Simulation summary

crystal & method & remark & hopping diffusion barrier E_hop along the lowest-barrier direction [eV] \\
\hline
a single Sb adatom on Mo(100) & RPBE & the same calculation in r2SCAN+rVV10 missed its lab check on barriers & 1.080 \\